DFT results

Crystal	Symmetry	System	Functional	Softest optical mode frequency at q = 0 (negative if unstable) [cm^-1]
CuAl3	Pm-3m	-	DFT (PBE)	108.7
Mo$_2$SSe$_2$Te	P3m1, trigonal	at 2 GPa	PET-OMAD-S+D3(BJ) (machine-learned potential)	39.71
VWN$_2$	P$\bar{3}$m1, trigonal	-	DFT (PBEsol)	209.8
GeSi$_5$	P3m1, trigonal	at 1 GPa	PET-OMAD-S (machine-learned potential)	75.82
Al2SeS	P-6m2	-	PET-OMat-S+D3(BJ) (machine-learned potential)	27.30
nickel(IV) oxide	-	2D sheet, +1.5% in-plane biaxial strain	PW91	470.9
tungsten(IV) telluride	R3m, rhombohedral	-	optB88-vdW	116.9
CsNaNiF$_4$	I4mm, tetragonal	-	SevenNet-0 (machine-learned potential)	32.64
HfVP2	Imm2	-	MACE-MPA-0 (machine-learned potential)	139.8
CaZnCl$_4$	P2/m, monoclinic	-	SevenNet-0+D3(BJ) (machine-learned potential)	68.98
Ga5Al2PAs6	R3m	-	SevenNet-0 (machine-learned potential)	32.36
SnPbGe2	Pmm2	-	PET-OMAD-S (machine-learned potential)	33.92
K$_2$TiWO$_6$	P4/mmm, tetragonal	-	PET-OMat-S (machine-learned potential)	-344.6
MgZnO$_2$	P3m1, trigonal	(0001) plane strained biaxially by +0.5%	rigid-ion Morse (force field)	140.1
ZrTiN$_2$	P4/mmm, tetragonal	[001] axis strained by +3%, remaining dimensions unchanged	DFT (PBE)	208.4
BaLiAgGeSe4	I-4	+3% uniaxial strain along [001], other dimensions held	DFT (r2SCAN)	36.58